{"compound": "wurtzite GaN", "system": "complex of Ga-site B and Ga-site Sc, charge 0, atom: N with 1 B at 1.61 Å, 2 Ga at 1.98 Å and 1 Sc at 2.10 Å, 1.6 Å from the defect", "method": "HSE06 ΔSCF on r²SCAN geometries", "remark": "such values missed their lab check", "change in nitrogen 1s binding energy from its perfect-crystal value [eV]": -0.25}
{"compound": "zinc-blende SiC", "system": "Si-site vanadium, in its lowest form at each charge", "method": "DD-r²SCAN", "remark": "not checked against measurements", "isotropic elastic dipole in charge state -1 with the Fermi level at the VBM (positive for lattice expansion) [eV]": 9.4}
{"compound": "a C dangling bond (backed by three Si, a C adatom over a second-layer C) near the interface of SiO2 on the polar faces of 4H-SiC", "system": "0.5 Å into the amorphous SiO2 from interface 1, the Si face, (0001), of 4H-SiC against SiO2, total charge 0, reaction: among the atoms of C• + H2O, a step that breaks Si-C and O-H and forms C-H", "method": "r²SCAN", "remark": "one path at one site in one model; not checked against measurements", "final-state energy on the reaction path, measured from the unreacted neutral dangling bond and isolated H2O [eV]": -3.35}
{"compound": "Mo(CH2CHCH2)4 + BH3 → MoH(CH2CHCH2)3 + BH2CH2CHCH2 (gas-phase ligand exchange)", "method": "ωB97M-V//ωB97X-D3(BJ)", "κ_Eck at 100 °C for the highest-lying TS": 1.1, "κ_Eck at 200 °C for the highest-lying TS": 1, "κ_Eck at 300 °C for the highest-lying TS": 1, "κ_Eck at 400 °C for the highest-lying TS": 1}
{"compound": "amorphous InGaZnO4 of low density (4.75 g/cm³)", "system": "Ga atom (neighbours O at 1.88, 1.90 and 1.92 Å; nearest metal Ga at 2.81 Å; 1.78 Å from the defect) with the most spin in its sphere at an O vacancy with two H 3.0 Å away (charge +1; as H2; the missing O was bonded to 1 Ga and 2 Zn; the metals nearest to the vacant site are Ga at 1.8 Å, Zn at 2.6 Å, Zn at 2.8 Å, In at 3.1 Å and Ga at 3.7 Å)", "method": "HSE06 on r²SCAN geometries", "remark": "not checked against measurements; a learned potential made the glass; the structure isn't a minimum in HSE06; this method's Ga and In couplings were 30 to 70% too small in two measured radicals; the isotropic part lacks core polarization; this form is never the stable one in HSE06", "isotropic hyperfine parameter for ⁶⁹Ga [MHz]": 3034, "principal value of A(⁶⁹Ga) with the smallest magnitude [MHz]": 2958, "intermediate-magnitude ⁶⁹Ga A-tensor principal component [MHz]": 2960, "⁶⁹Ga hyperfine principal value (largest in magnitude) [MHz]": 3185}
{"compound": "gas-phase ligand exchange Ni(Me-amd)2 + BH3 → NiH(Me-amd) + BH2N(C(CH3)(NCH3))(CH3)", "system": "Me-amd: N,N'-dimethylacetamidinate", "method": "PBE0-D3(BJ)//ωB97X-D3(BJ)", "remark": "not checked against measurements; spin-contaminated", "H(TS) − ΣH(isolated starting reactants) at 298 K for step 1 of 2 on the singlet path [kJ mol⁻¹]": -137.0}
{"compound": "reaction Ni(tmeda)(CH3)Cl* → Ni(tmeda)Cl* + CH3* on Al-terminated Ni2Al3(10-11)", "system": "tmeda: tetramethylethylenediamine", "method": "rev-vdW-DF2", "remark": "this method puts whole depositions too far uphill; a bond is so stretched that an adsorbate may be little more than its pieces", "reaction energy at infinite separation of the adsorbed species [eV]": -0.82}
{"compound": "Ir(CH2CHCH2)3 on CO-precovered Ir(111) (5.6 CO/nm²)", "system": "1.61 nm² cell", "method": "r²SCAN+rVV10//rev-vdW-DF2", "remark": "the same calculation in rev-vdW-DF2 missed its lab check on clean surfaces; it binds differently on the clean surface", "E_ads − E_ads(clean surface), positive if weaker [eV]": 0.12}
{"compound": "gas-phase protolysis Co(EtCp)2 + HI → Co(EtCp)I + EtCpH", "system": "EtCpH: 1-ethylcyclopentadiene", "method": "transition-state theory with Eckart tunneling on ωB97M-V//ωB97X-D3(BJ)", "remark": "this method missed its lab check on rates; needs a change of spin, so may be far slower", "common logarithm of the quartet-path rate coefficient (cm³ molec⁻¹ s⁻¹) in the high-pressure limit (HPL) at 100 °C": -22.2, "common logarithm of the quartet-path rate coefficient (cm³ molec⁻¹ s⁻¹) in the high-pressure limit (HPL) at 200 °C": -20.3, "common logarithm of the quartet-path rate coefficient (cm³ molec⁻¹ s⁻¹) in the high-pressure limit (HPL) at 300 °C": -19.1, "common logarithm of the quartet-path rate coefficient (cm³ molec⁻¹ s⁻¹) in the high-pressure limit (HPL) at 400 °C": -18.2}
{"compound": "reaction Rh(acac)(cod)(g) → Rh(s) + cod(g) + 4/5 Hacac(g) + 3/10 C2H2(g) + 2/5 CO(g)", "system": "Hacac: acetylacetone (enol), acac: acetylacetonate, cod: 1,5-cyclooctadiene", "method": "r²SCAN+rVV10//rev-vdW-DF2", "remark": "this method missed its lab check, putting depositions too far uphill", "ΔE_elec of reaction [eV]": 1.57, "reaction free energy at 200 °C with each gas at 1 bar [eV]": 0.15, "reaction free energy at 300 °C with each gas at 1 bar [eV]": -0.13, "reaction free energy at 400 °C with each gas at 1 bar [eV]": -0.40}
{"compound": "Hf2Si2O5N2 in the amorphous state", "system": "one Ar atom, at one cell's bottleneck, in a ring of 1 Hf, 5 Si, 4 N and 2 O atoms, centred 2.06 Å from the nearest atom of the undisturbed glass, closest contact Ar to O 2.43 Å", "method": "r²SCAN on r²SCAN+rVV10 geometries", "remark": "not checked against measurements; a learned potential made the glass", "permeation barrier (highest point on the lowest-barrier path through the glass, relative to the free gas) [eV]": 3.35}
{"compound": "vacant O site near the junction of HfSiO4 with the (001) surface of Si", "system": "7.4 Å into the amorphous HfSiO4 from interface 2, the lower (001) face of Si against HfSiO4, at a site bonded to 1 Hf + 1 Si, Fermi level at the VBM of Si, against O2 molecules", "method": "HISS", "remark": "one site in one model; not checked against measurements", "formation energy of the +1 charge state [eV]": 6.22, "formation energy of the 0 charge state [eV]": 6.47}